Simulation summary

When Mo2Sn2C (P63/mmc) is calculated with DFT-PBEsol, the electronic DOS in a window of about ±0.2 eV centered on the Fermi energy is 0.499 states/eV per atom. We ran PBEsol+SOC on Mo3Cr5 (P4/mmm) and found that its electronic DOS in a window of about ±0.2 eV centered on the Fermi energy is 0.681 states/eV per atom. When ordered In0.5Ga0.5Bi (Pmm2) (using the InGaSb2 cell parameters) is calculated with DFT-HSE06, the electronic DOS in a window of about ±0.2 eV centered on the Fermi energy is 0.306 states/eV per atom and the average Fermi velocity is 14.44 10⁵ m/s. When LaCdIn (P63mc) is calculated with LAK, the electronic DOS in a window of about ±0.2 eV centered on the Fermi energy is 0.130 states/eV per atom. We ran DFT-HSE06 on GdCoPbSi2 (Aem2) (at 7.5 GPa) and found that its electronic DOS in a window of about ±0.2 eV centered on the Fermi energy is 0.278 states/eV per atom, its spin polarization near the Fermi level is 2.65 % and its largest local spin magnetic moment μ_spin is 7.078 μB. When NiPd5In4 (C2/m) (using the NiAu5In4 cell parameters) is calculated with optB88-vdW (remark: doubtful), the electronic DOS in a window of about ±0.2 eV centered on the Fermi energy is 0.446 states/eV per atom. We ran DFT-PBEsol on Ti2Ni3 (Cmcm) (under uniaxial strain of +3% in the [100] direction) and found that its electronic DOS in a window of about ±0.2 eV centered on the Fermi energy is 0.792 states/eV per atom, its energy relative to the unstrained structure is 7.049 meV atom⁻¹ and its uniaxial stress σ (positive in tension) is 5.910 GPa. When HfZr2S3Te3 (Cm) (under biaxial strain of -2.4% in the (001) plane) is calculated with r2SCAN+D3(BJ), the electronic DOS in a window of about ±0.2 eV centered on the Fermi energy is 0.157 states/eV per atom, the energy relative to the unstrained structure is 11.54 meV atom⁻¹ and the mean in-plane stress σ∥ (positive = tensile) is -2.850 GPa.